compound	case	functional	remark	adsorption energy prior to reaction, negative for binding [eV]	reaction energy ΔE, separated reactants → separated products [eV]	E_rxn with the gaseous product still adsorbed, relative to the separated reactants [eV]	desorption energy of the gaseous product [eV]
α-cristobalite SiO2(101) with single silanols (one OH per surface Si) at 4.9 per nm²	reaction O-Sb(OEt)2* + H → O-Sb(OEt)* + EtOH (ligand's removal by a hydrogen atom; following O-H* + Sb(OEt)3 → O-Sb(OEt)2* + EtOH; the grafted Sb is bonded to one O of the surface), 1.63 nm² cell	ωB97M-V//r2SCAN+rVV10 with a CCSD(T) cluster correction	not checked against measurements	0.00	-0.75	-1.57	0.82